When strontium nickel oxide (Sr9Ni7O21) in No. 167 is calculated with r²SCAN+U, the energy of formation is -2.07 eV per atom. When Cd2MgSe2S in No. 36 is calculated with HSEsol, the energy of formation is -0.99 eV per atom. We ran DFT (r2SCAN) on Ag2CdSiTe4 in I-42m and found that its energy of formation is -0.22 eV per atom. When Zr5Si4 in Pnma is calculated with DFT (r2SCAN), the energy of formation is -0.94 eV per atom. Experiment gives Zr5Si4 (P41212) a formation enthalpy of -195.3 kcal/mol (298 K). When tetragonal Nb5Ge3 is calculated with DFT (r2SCAN), the energy of formation is -0.56 eV per atom. We ran DFT (r2SCAN) on A15 RhNb3 and found that its energy of formation is -0.32 eV per atom. We ran r²SCAN+rVV10 on BaCd2 in Imma and found that its energy of formation is -0.37 eV per atom. When Ba3P4 in Fdd2 is calculated with r²SCAN+rVV10, the energy of formation is -1.18 eV per atom. When the Ca-Ir-Sn compound CaIrSn2 in No. 63 is calculated with DFT (r2SCAN), the energy of formation is -0.63 eV per atom. We ran DFT (r2SCAN) on Nb3Sb2Te5 in No. 217 and found that its energy of formation is -0.47 eV per atom. When Ag3TiTe4 in P-43m is calculated with DFT (r2SCAN), the energy of formation is -0.34 eV per atom. We ran DFT (r2SCAN) on hafnium zirconium nitride (Hf2Zr3N4) in No. 164 and found that its energy of formation is -1.73 eV per atom. We ran DFT (r2SCAN) on tantalum vanadium boride (Ta2VB4) in No. 71 and found that its energy of formation is -0.80 eV per atom. When Dy2Co2Ga in Immm (no spin) is calculated with DFT (r2SCAN), the energy of formation is -0.31 eV per atom. We ran DFT (r2SCAN) on CrPt8 in I4/mmm and found that its energy of formation is -0.17 eV per atom. We ran r²SCAN+rVV10 on germanium(II) oxide in No. 19 and found that its energy of formation is -1.22 eV per atom. When GeO (phase not stated) is measured, the formation enthalpy is -254.98 kJ/mol (298 K). We ran r²SCAN+rVV10 on MnCd4TeSe4 in No. 82 and found that its energy of formation is -0.71 eV per atom. When barium disilicide in No. 212 is calculated with DFT (r2SCAN), the energy of formation is -0.43 eV per atom. When BaSi2 (Pnma) is measured, the formation enthalpy is -36.6 kcal/mol (298 K). We ran DFT (r2SCAN) on Zn8Ti7TcN16 in P1 and found that its energy of formation is -0.90 eV per atom. We ran r²SCAN+rVV10 on RhB12S11O54 in No. 1 and found that its energy of formation is -1.71 eV per atom. We ran DFT (r2SCAN) on the La-Ni compound LaNi in No. 63 and found that its energy of formation is -0.26 eV per atom. Measurements on it find a formation enthalpy of -49.6 kJ/mol (298 K, high temperature calorimetry). When Lu8Y7BiO24 in P-3m1 is calculated with r²SCAN0, the energy of formation is -3.65 eV per atom. When lutetium bismuth tantalum oxide (Lu7BiTa8O32) in No. 5 is calculated with r²SCANh, the energy of formation is -3.40 eV per atom. When In3CuP2Te2 in No. 42 is calculated with DFT (r2SCAN), the energy of formation is -0.34 eV per atom. When TlAgV2O6 in C2/c is calculated with hybrid DFT (HSE06), the energy of formation is -1.88 eV per atom. We ran r²SCAN+rVV10 on the Li-Sr-Cd compound Li5Sr3Cd2 in No. 65 and found that its energy of formation is -0.09 eV per atom. When gallium aluminum vanadium oxide (GaAl7V24O72) in No. 2 is calculated with DFT (r2SCAN), the energy of formation is -2.62 eV per atom. When Zr2SiAs3 in Pmn21 is calculated with DFT (r2SCAN), the energy of formation is -0.91 eV per atom. We ran r²SCAN+rVV10 on ordered Ag2Te0.5Se2.5 in No. 1 and found that its energy of formation is 0.01 eV per atom. We ran r²SCAN+rVV10 on Be2Ge2As3P in C2 and found that its energy of formation is -0.26 eV per atom. We ran DFT (r2SCAN) on Hf3CuN in Cmcm and found that its energy of formation is -0.97 eV per atom. We ran r²SCAN+rVV10 on Lu3SnC in Pm-3m and found that its energy of formation is -0.80 eV per atom.